{"compound": "Rh2GaB2", "space_group": "I4/mmm", "method": "r²SCAN-L", "N(E) within ~0.2 eV of EF [states/eV per atom]": 0.331}
{"compound": "Ca2OS", "space_group": "No. 166", "method": "PBEsol", "harmonic average of the effective mass of holes over crystal directions [m0]": 0.583, "isotropic shear modulus μ (Hill approximation) [GPa]": 49.37, "Hill-averaged Young's modulus [GPa]": 122.9, "elastic modulus C11 [GPa]": 136.2, "elastic modulus C12 [GPa]": 55.77}
{"compound": "Ti2CGe", "space_group": "R3m", "method": "r2SCAN", "formation energy from the elements [eV per atom]": -0.89}
{"compound": "NiAu2Zn", "space_group": "No. 119", "method": "PBEsol", "volume [Å³ per atom]": 14.5}